Computed values

Nb2Fe2Pb3BaO12 [Aem2] by r2SCAN+U → total magnetic moment per atom 0.00 Bohr magnetons per atom
Sc2AsS [I41/amd] by DFT (r2SCAN) → total magnetic moment per atom 0.00 Bohr magnetons per atom
ZnSe2O5 (zinc diselenite) [Pbcn] by r2SCAN+rVV10 → total magnetic moment per atom 0.00 Bohr magnetons per atom
Ti3CrCu3HoO12 [R-3] by r2SCAN+U (remark: 4f moments left out) → total magnetic moment per atom 0.00 Bohr magnetons per atom
Ir3VNbMgSb3 [Cm] by DFT (r2SCAN) → total magnetic moment per atom 0.00 Bohr magnetons per atom
Ti3GeN [Cmcm] by DFT (r2SCAN) → total magnetic moment per atom 0.00 Bohr magnetons per atom
HfNbP [Pnma] by DFT (r2SCAN) → total magnetic moment per atom 0.00 Bohr magnetons per atom
Ga7Fe16Sc6Sb [I4/mmm] by DFT (r2SCAN) → total magnetic moment per atom 0.00 Bohr magnetons per atom
Ru2Fe7Si9 [P-3m1] by DFT (r2SCAN) → total magnetic moment per atom 0.00 Bohr magnetons per atom
rock-salt MnO [Fm-3m] by r2SCAN+U → total magnetic moment per atom 0.00 Bohr magnetons per atom
GaMgLi2 [F-43m] by DFT (r2SCAN) → total magnetic moment per atom 0.00 Bohr magnetons per atom
Cr5O12 [P21/c] by r2SCAN+U → total magnetic moment per atom 0.00 Bohr magnetons per atom
Au2AgPd [P4/mmm] by DFT (r2SCAN) → total magnetic moment per atom 0.00 Bohr magnetons per atom
ordered Mg0.5Zn0.5Se2 [P21/c] by r2SCAN+rVV10 → total magnetic moment per atom 0.00 Bohr magnetons per atom
Ga2Pd7O10 [P2/m] by DFT (r2SCAN) → total magnetic moment per atom 0.00 Bohr magnetons per atom
MgCaBaTe3 [R3m] by DFT (r2SCAN) → total magnetic moment per atom 0.00 Bohr magnetons per atom
Be2Hf3C4 [Pnnm] by DFT (r2SCAN) → total magnetic moment per atom 0.00 Bohr magnetons per atom
Ti2ScB2N2 [R-3m] by DFT (r2SCAN) → total magnetic moment per atom 0.00 Bohr magnetons per atom
CaAl4Ti5N10 [P3m1] by DFT (r2SCAN) → total magnetic moment per atom 0.00 Bohr magnetons per atom
BS (boron monosulfide) [R-3] by DFT (r2SCAN) → total magnetic moment per atom 0.00 Bohr magnetons per atom
Mg2GeO4 (magnesium orthogermanate) [I-42d] by DFT (r2SCAN) → total magnetic moment per atom 0.00 Bohr magnetons per atom
InS [P63/mmc] by r2SCAN+rVV10 → total magnetic moment per atom 0.00 Bohr magnetons per atom
Ca3Si2C2 [Cmmm] by hybrid DFT (HSE06) → total magnetic moment per atom 0.00 Bohr magnetons per atom
Mo2Li3N4 [R-3m] by DFT (r2SCAN) → total magnetic moment per atom 0.00 Bohr magnetons per atom
Al2Zr3SiN [Fd-3m] by DFT (r2SCAN) → total magnetic moment per atom 0.00 Bohr magnetons per atom
TaTiSrTl5Se8 [P2] by r2SCAN+rVV10 → total magnetic moment per atom 0.00 Bohr magnetons per atom
Li22Cu7Ge7Te4 [R3m] by r2SCAN+rVV10 → total magnetic moment per atom 0.00 Bohr magnetons per atom
PbSr3SeS3 [P4/mmm] by r2SCAN+rVV10 → total magnetic moment per atom 0.00 Bohr magnetons per atom
MoTaCN [P3m1] by DFT (r2SCAN) → total magnetic moment per atom 0.00 Bohr magnetons per atom
CoOs2As6 [P-1] by DFT (r2SCAN) → total magnetic moment per atom 0.00 Bohr magnetons per atom
GaAuMg [Pnma] by DFT (r2SCAN) → total magnetic moment per atom 0.00 Bohr magnetons per atom
ε-SnCu3 [Pmmn] by DFT (r2SCAN) → total magnetic moment per atom 0.00 Bohr magnetons per atom